{"compound": "La2ZnZrO6", "space_group": "R-3", "method": "r²SCAN", "density of states effective mass for electrons [m_e]": 6.0, "effective density of states in the conduction band at 300 K [cm^-3]": 3.6e+20, "energy separation between the two lowest conduction bands [eV]": 0.12, "hole effective mass m_h* [m_e]": 1.3, "m*_DOS,h [m_e]": 4.0, "effective density of states for holes at T = 300 K [cm^-3]": 2e+20}
{"compound": "Zn2Pt4La2Sr3", "space_group": "P-3m1", "method": "r²SCAN+rVV10", "Sr 4d contribution to N(E_F) in states per eV per Sr atom": 0.26, "La 5d contribution to N(E_F) in states per eV per La atom": 0.99, "La 4f contribution to N(E_F) in states per eV per La atom": 0.066, "Pt 5d contribution to N(E_F) in states per eV per Pt atom": 0.12, "Zn 3d contribution to N(E_F) in states per eV per Zn atom": 0.006}
{"compound": "AgPd3Mg2", "space_group": "Cmmm", "method": "r²SCAN", "single-crystal elastic constant C44 [GPa]": 69.5, "single-crystal elastic constant C55 [GPa]": 74.4, "single-crystal elastic constant C66 [GPa]": 46.1}
{"compound": "BiSn3Pt4Ca2", "space_group": "P-4m2", "method": "r²SCAN", "ΔE_f [eV atom⁻¹]": -0.7}
{"compound": "Cu2SrSbAs", "space_group": "P4/nmm", "method": "r²SCAN", "unscreened plasma energy of the conduction electrons [eV]": 4.59, "minimum unscreened plasma energy over polarizations [eV]": 2.60, "ħω of the lowest plasmon [eV]": 14.11, "fraction of incident sunlight absorbed by an opaque specimen [%]": 47, "visible light transmittance of a 10 nm film [%]": 50, "width of the photon-energy range with hyperbolic dispersion [eV]": 0.18}
{"compound": "Ir2Ga9", "space_group": "Pc", "method": "r²SCAN", "bulk modulus B_0 [GPa]": 110}
{"compound": "NbS", "space_group": "Cm", "method": "r²SCAN", "CIELAB lightness": 76, "colour parameter a*": 1, "CIELAB yellow-blue coordinate b*": 1, "CIELAB chroma C*": 1}
{"compound": "GaZnCu4TiSc", "space_group": "P4/mmm", "method": "r²SCAN", "Sc 3d contribution to N(E_F) in states per eV per Sc atom": 0.81, "Ti 3d contribution to N(E_F) in states per eV per Ti atom": 1.07, "Cu 3d contribution to N(E_F) in states per eV per Cu atom": 0.11, "Zn 3d contribution to N(E_F) in states per eV per Zn atom": 0.008, "Ga 4s contribution to N(E_F) in states per eV per Ga atom": 0.019, "Ga 4p contribution to N(E_F) in states per eV per Ga atom": 0.21}